We ran HSE06 on r2SCAN geometries on an O atom (bonded to 1 In and 4 Zn at 1.97 to 2.43 Å) in amorphous In-Zn-O with In:Zn = 1:2 (quenched, defect-free, sample ID 7) (remark: such values missed their lab check; a learned potential made the glass) and found that its ¹⁷O NMR quadrupolar coupling parameter C_Q is 2.65 MHz.
When an O atom (bonded to 3 In at 2.08 to 2.14 Å) in amorphous mixed oxide of indium, gallium and zinc in the atomic proportions 10:1:1 (quenched, defect-free, sample ID 6) is calculated with HSE06 on r2SCAN geometries (remark: such values missed their lab check; a learned potential made the glass; the sign means little, as η is near 1), the ¹⁷O NMR quadrupolar coupling parameter C_Q is -5.47 MHz.
We ran HSE06 on r2SCAN geometries on an O atom (bonded to 1 In and 3 Zn at 1.97 to 2.13 Å) in amorphous In-Zn-O with In:Zn = 1:3 (quenched, defect-free, sample ID 6) (remark: such values missed their lab check; a learned potential made the glass) and found that its ¹⁷O NMR quadrupolar coupling parameter C_Q is 2.22 MHz.
When an O atom (bonded to 1 In and 3 Ga at 1.84 to 2.23 Å) in amorphous In-Ga-O with In:Ga = 1:1 (quenched, defect-free, sample ID 8) is calculated with DFT-r2SCAN (remark: such values missed their lab check; a learned potential made the glass), the ¹⁷O NMR quadrupolar coupling parameter C_Q is 1.61 MHz and the asymmetry parameter of the nuclear quadrupole interaction is 0.57.